Calculated properties

the pre-reactive complex for gas-phase ligand exchange between WH3(O)Cl and AlH3 to form WH4(O) and AlH2Cl (singlet) was studied in PW6B95-D3(BJ)//ωB97X-D3(BJ) (ωB97X-V for some structures) (remark: not checked against measurements), where its enthalpy at 298 K relative to the separated reactants equals -124.1 kJ/mol. Within r2SCAN+rVV10, the reaction O-Ni(iPr-amd)* + H2 → O-NiH* + HiPr-amd (co-reactant's ligand exchange; following O-H* + Ni(iPr-amd)2 → O-Ni(iPr-amd)* + HiPr-amd; the grafted Ni is bonded to one O and one OH of the surface; iPr-amd = N,N'-diisopropylacetamidinato) on alpha-cristobalite SiO2 (101) surface, single silanol coverage 4.9 /nm² (1.63 nm² cell) (remark: the reference surface isn't in its lowest form; the reference surface relaxed to a lower form) is found to have a length of the new Ni-H bond in the product of 1.52 Å. Within hybrid DFT (HSE06), a La dopant on a Hf site in hafnium(IV) oxide (space group Pca2_1, orthorhombic) (charge +2, spin 3/2, about C1 symmetry, nucleus: La with 8 O at 2.28 to 2.95 Å, part of the defect, 4.67 Å from the atom with the most spin) (remark: a lower, rearranged state exists; the ground state is unsure; the defect's images may have set the spin's place; the electron may be partly the host's own; the isotropic part lacks core polarization) is found to have an isotropic ¹³⁹La hyperfine coupling a of 46.4 MHz and an axial ¹³⁹La hyperfine coupling b (A∥ = a + 2b) of 13.8 MHz. an excess Ti atom in non-crystalline Si2N2O (charge +3, Fermi level at mid-gap, mean over cells' lowest sites) was studied in PBEsol on r2SCAN geometries (remark: not checked against measurements; a learned potential made the glass; the guest binds to a flaw of the glass in some cells), where its solution energy (against bulk Ti) equals 2.75 eV and its solution energy (against a free Ti atom) equals -3.07 eV. Within HISS, a Mo interstitial in α-aluminum(III) oxide (space group R-3c, rhombohedral) (net spin 3 μB at charge +3 and 2 μB at charge +2) (remark: the same atoms are lower as another defect; such barriers missed their lab check, and real ones can be far lower) is found to have a classical capture barrier from the configuration-coordinate curves (hole capture at charge +2) of 0.89 eV and a Marcus capture barrier (hole capture at charge +2) of 0.78 eV. the gas-phase dissociative ionization e⁻ + Mg(NEtMe)2 → Mg(NEtMe) + NEtMe⁺ (rearranged) + 2 e⁻ was studied in r2SCAN-D4//ωB97X-D3(BJ) (remark: not checked against measurements), where its thermochemical threshold energy at 0 K equals 8.08 eV. Within r2SCAN on r2SCAN+rVV10 geometries, an O atom (bonded to C) of intact adsorbed CO on bare monoclinic ZrO2(-111) (coverage 0.75 per nm²) (remark: less sure, as electrons probably drifted into a level that the hole pulls down) is found to have a Bader charge of O (with the core hole, counting its charge) of -0.64 e and an adsorbate's gain of Bader electrons with the core hole (which overstates the charge transfer) of 0.50. Within r2SCAN+rVV10 on rescaled r2SCAN geometries, C at a vacancy trap on the Si sublattice of rhodium monosilicide (space group Pnma, orthorhombic) (C next to 5 Rh, including the vacancy's formation, C taken from CH4 with release of H2, removed Si referred to the pure element) (remark: not checked against measurements) is found to have a solution energy (without zero-point energy) of 5.47 eV and a solution energy (with zero-point energy from r2SCAN) of 4.87 eV. Within PBEsol on r2SCAN geometries, vacancy-mediated migration of Ge in hafnium(III) nitride (space group Fm-3m, cubic) (on Hf's site, paired with a vacancy of Hf, rich limits set by the pure elements or spontaneous vacancies, ignoring other compounds) (remark: the same calculation in r2SCAN missed its lab check; diffusion in real samples may be far faster) is found to have an activation energy of diffusion with equilibrium vacancies (Hf-rich) of 5.24 eV and an activation energy of diffusion with equilibrium vacancies (N-rich) of 3.34 eV. Within TASK, an O dangling bond (backed by one Si) with added F near the interface of SiO2 on the polar faces of 4H-SiC (3.3 Å into the amorphous SiO2 from interface 1, the Si face, (0001), of 4H-SiC against SiO2) (remark: one site in one model; shallow levels aren't counted; a lower structure may be missing; the passivant doesn't stay bonded at the defect; the defect moves or rebonds away from this site; a charge that is stable in HSE06 wasn't tried in r2SCAN; its depth differs with its charge) is found to have a stable charge with the Fermi level at the VBM of 4H-SiC of 1 e and a stable charge with the Fermi level at the CBM of 4H-SiC of -2 e. Within DFT (r2SCAN), C54 TiSi2 with Co substituted on Si sites at the (101) twin boundary (one solute atom per 0.80 nm², with a the shortest axis and c the longest) (remark: not checked against measurements; the host has moments that may be an artifact) is found to have a Rice-Wang change in the work of separation per solute atom (negative if embrittling) (solute at its most stable site on either fracture surface) of -0.48 eV, a change in the work of separation per area (solute at its most stable site on either fracture surface) of -0.10 J/m² and a free-surface segregation energy from a substitutional site in bulk TiSi2 (negative if bound) (solute at its most stable site on either fracture surface) of -1.51 eV. A Zn atom (bonded to 4 O; 3.25 Å from the defect) at interstitial H (charge +1; as a hydroxyl; nearest metals Ga at 2.5 Å, Zn at 2.6 Å, Ga at 3.2 Å, Zn at 3.3 Å and Ga at 3.3 Å) in amorphous Ga-Zn oxide (Ga:Zn = 2:1) was studied in DFT (r2SCAN) (remark: such values missed their lab check; a learned potential made the glass; includes a lasting rearrangement of the glass; the sign means little, as η is near 1), where its quadrupole coupling C_Q of ⁶⁷Zn equals 12.8 MHz and its field-gradient asymmetry η equals 0.91. Within rev-vdW-DF2, the reaction CO2* → CO* + O* on Ir(100) (remark: not checked against measurements) is found to have a reaction energy (each species adsorbed separately) of -0.86 eV. Within DLPNO-CCSD(T)/CBS//B3LYP-D4 plus ωB97M-V/SMD solvation, the B-O bond-breaking reaction of water with the borosilicate glass model B(OH)2-OSi(OH)3 in aqueous solution (2 further explicit waters, in pure water, associative path) (remark: this method missed its lab check) is found to have a Gibbs energy barrier at 25 °C (largest rise from the reactants or any minimum reached first) of 83.5 kJ/mol and a log10 of the Eyring rate per bond in s⁻¹ (25 °C, in pure water) of -1.8. Within DD-PBE0 on HSE06 geometries, the Ga–Au complex (Ga(Si)–Au(Si)) in elemental silicon (charge +1, spin 1/2, about Cs symmetry, nucleus: Si with 4 Si at 2.33 to 2.36 Å, 6.14 Å from the atom with the most spin, mean of 2 alike) (remark: the isotropic part lacks core polarization) is found to have an isotropic ²⁹Si hyperfine coupling a of -7.48 MHz and an axial ²⁹Si hyperfine coupling b (A∥ = a + 2b) of -3.84 MHz. the short-circuited Pt/o-Hf0.5Zr0.5O2/Pt heterostructure (polar Pca2_1 phase, all layers (111)-oriented) (6 cation planes thick, ordered alloy, fcc Pt strained to fit the film, abrupt single-domain model, polarization counted from cubic fluorite, with 1/2 O removed for each outermost cation at its top interface, polarized away from the top interface) was studied in PBEsol with a finer k-mesh on r2SCAN+rVV10 geometries (remark: the same calculation in HSE06 missed its lab check), where its electron barrier (interface that the polarization points away from) equals 1.85 eV, its electron barrier (interface that the polarization points toward) equals 2.06 eV, its hole barrier (interface that the polarization points away from) equals 2.18 eV and its hole barrier (interface that the polarization points toward) equals 1.97 eV. the transition state of the gas-phase oxidative addition Mo(EtCp)2 + CH3OH → MoH(CH3O)(EtCp)2 (singlet path) was studied in ωB97X-D3(BJ), where its O-H distance (breaking bond) equals 1.30 Å, its O-H Mayer bond order (breaking bond) equals 0.36, its Mo-O distance (forming bond) equals 2.22 Å, its Mo-O Mayer bond order (forming bond) equals 0.36, its Mo-H distance (forming bond) equals 1.75 Å and its Mo-H Mayer bond order (forming bond) equals 0.50. the reaction Cr(CO)4(N2)(g) + e⁻ → Cr(CO)4⁻(g) + N2(g) was studied in ωB97M-V//ωB97X-D3(BJ) (remark: not checked against measurements), where its thermochemical threshold energy at 0 K equals -0.71 eV. Within r2SCAN molecular dynamics, the recoil ejection of InF from the surface of initially bare amorphous InGaZnO4, then modified (O replaced by 2 F: 7.7 per nm²) (kick along the outward normal to the group InF as a whole with ligands that it shared with its neighbours, which has 2 In-O, 3 In-F and 1 F-Zn bonds to the surface and whose In lies 1.78 Å below the highest atom, 1.16 nm² cell at 0 K, one trajectory after a recoil of 9.486 eV, the departing fragment being the kicked atoms with any ligands that hung on them, less any that have broken away) (remark: may be off, as the trajectory didn't conserve energy well; a learned potential made the glass) is found to have a greatest force pulling the departing fragment back of 4.19 eV/Å and a rise of the departing fragment at the greatest force of 0.55 Å. Mg in place of Ti at the coincidence-lattice heterointerface of C54 TiSi2(001) and Si-terminated 3C-SiC(111) (substituting for Ti 1.0 Å from the interface plane, one solute atom per 0.59 nm², matched at 3:7 surface cells, rotated by 10.7°, SiC strained by 1.6% and 1%, with a the shortest axis and c the longest) was studied in DFT (r2SCAN) (remark: not checked against measurements; an idealized interface, with no sites tried inside the SiC), where its segregation energy from a substitutional site in bulk TiSi2 (negative if bound) equals -0.95 eV. A K interstitial in ordered Ga0.75Al0.25P (space group P-43m, cubic) (an ordered alloy) was studied in hybrid DFT (HSE06), where its distance from the K atom to its nearest neighbour, Al (charge +1) equals 2.63 Å. Within RPBE, Mn_3 on F-terminated TiN(111), F filling every site of the next N layer (unreacted with the surface) (remark: the same calculation in r2SCAN+rVV10 missed its lab check; rests on an intact structure that is metastable against reacting with the surface; its magnetic state differs between methods; an idealized termination) is found to have an energy of the heaped or upright form less the flat-lying form of -0.29 eV. The Mg–B complex (Mg(Si)–B(C)) in 4H-carborundum (in its lowest form at each charge) was studied in DD-r2SCAN (remark: the pair may not be bound; not checked against measurements), where its lowest principal value of the elastic dipole (positive if it expands the crystal) (charge -3, Fermi level at the valence band top) equals 18.0 eV, its middle principal value of the elastic dipole (positive if it expands the crystal) (charge -3, Fermi level at the valence band top) equals 18.0 eV and its highest principal value of the elastic dipole (positive if it expands the crystal) (charge -3, Fermi level at the valence band top) equals 22.8 eV. Within DFT (r2SCAN), an O atom (bonded to 3 Ga; 3.57 Å from the defect) at an O vacancy (charge +2; the missing O was bonded to 3 Ga; nearest metals Ga at 1.6 Å, Ga at 2.5 Å, Ga at 2.7 Å, Ga at 3.2 Å and Ga at 3.3 Å) in glassy Ga2O3 (remark: such values missed their lab check; a learned potential made the glass) is found to have a quadrupole coupling C_Q of ¹⁷O of 6.60 MHz and a field-gradient asymmetry η of 0.17.